1. GaIn$_{3}$S$_{4}$ [Cm, #8]: DFT-r2SCAN weight loss as sulfur in the first decomposition step 17.7 %
2. TlLuS2 [R3m]: r²SCAN+rVV10 weight loss as sulfur in the first decomposition step 3.6 %